Task: estimate the LDA result for Ir3Ru2 (I4/mmm).
Answer: DOS within ~0.2 eV of EF 0.874 states/eV per atom

Q: What does HSE give for Y4Au3Zn (P4/mmm)?
A: The K0 is 81 GPa.

Q: What does PET-MAD-S 1.6 (machine-learned potential) give for Au2SbSe (No. 166)?
A: The V/N is 21.8 Å^3/atom.

Task: estimate the r²SCAN result for Ga2RuIr (No. 225).
Answer: density 13.22 g/cm³, nearest-neighbor distance averaged over all atoms 2.604 Å, length of lattice vector a 6.013 Å and average Ga-site bond length (8 nearest neighbors) 2.604 Å

Q: What does optB88-vdW give for BaSrRhGe (No. 160) (under biaxial strain of -3% in the (0001) plane, other dimensions fixed)?
A: The theoretical energy gap is 0.00 eV.

Q: What does GGA-PBEsol give for TaPt7 (No. 12)?
A: The ΔEf is -0.42 eV/atom.

Q: What does GGA-PBEsol give for Sr2Pd3ZnGe4 (No. 115) (+0.5% uniaxial deformation along [001])?
A: The DOS within ~0.2 eV of EF is 0.452 states/eV per atom, the E(ε) − E(0) is 0.145 meV per atom and the uniaxial stress (tension positive) is 0.323 GPa.

Q: What does GGA-PBEsol give for Au8In2Bi (No. 2) (biaxial ε∥ = +1.6%, (100) plane)?
A: The DOS within ~0.4 eV of EF is 0.326 states/eV per atom, the E(ε) − E(0) is 2.921 meV per atom and the avg. in-plane stress (+ = tension) is 1.516 GPa.